1. GaAl4N5 (I-4): DFT (PBEsol) static relative permittivity 8.9
2. SrCaNH (R3m): DFT (PBEsol) static relative permittivity 18.6
3. CsRbBr2 (R-3m), at 3 GPa: SG4 static relative permittivity 4.7
4. AlInN2 (P-4m2), +2% uniaxial strain along [100]: r2SCAN+D3(BJ) static relative permittivity 10.1
5. tetragonal RbMgH2F (P4/mmm): SOGGA11 static relative permittivity 15.4
6. NaAu2AlF6 (R-3), on the lattice of NaAg2AlF6: r2SCAN meta-GGA static relative permittivity 8.9
7. RbTaF6 (Fm-3m), +2% uniaxial strain along [001]: r2SCAN meta-GGA static relative permittivity 3.5
8. rhombohedral CsAgF2 (R-3m), lattice parameters set to RbAgF2 values: DFT (PBEsol) static relative permittivity 4.0
9. tetragonal ZnAgVO4 (I-4): DFT (PBEsol) static relative permittivity 8.8
10. rhombohedral MgLu2SiO6 (R-3): r2SCAN meta-GGA static relative permittivity 26.2
11. trigonal NaSnIrH6 (P3m1), lattice parameters set to NaPbIrH6 values: DFT (PBEsol) static relative permittivity 57.6
12. Al6WO12 (R-3): r2SCAN meta-GGA static relative permittivity 20.6
13. monoclinic Mg6TeS4Se (Cm): DFT (PBEsol) static relative permittivity 7.5
14. orthorhombic Cs2Rb3AgO2Te (Pmm2): DFT (PBEsol) (remark: doubtful) static relative permittivity 9.1
15. tetragonal AgGaSnS4 (I-4): DFT (PBEsol) static relative permittivity 10.3
16. monoclinic InScGe2O7 (C2), lattice parameters set to YScGe2O7 values: r2SCAN meta-GGA static relative permittivity 12.0
17. monoclinic RbSiH2 (C2), (100) biaxial strain, ε = -1%: DFT (PBEsol) static relative permittivity 5.9
18. rhombohedral Na2CaGeCl6 (R3), (0001) biaxial strain, ε = -1.5%: DFT (PBEsol) static relative permittivity 11.5
19. orthorhombic Fr2Cu2TiTe4 (C222): DFT (PBEsol) (remark: doubtful) static relative permittivity 10.5
20. orthorhombic AgCu2PS4 (Pmn2_1), ε = +2.4% along [010], all other strain components zero: DFT (PBEsol) (remark: doubtful) static relative permittivity 11.1
21. trigonal CdMg3SeTe3 (P3m1): DFT (PBEsol) static relative permittivity 8.8
22. Ga2Al2BP5 (R3m): DFT (PBEsol) (remark: doubtful) static relative permittivity 11.5
23. monoclinic YSc2In2N5 (Cm): r2SCAN meta-GGA static relative permittivity 46.9
24. triclinic RbK3I4Br2Cl2 (P1): DFT (PBEsol) static relative permittivity 8.7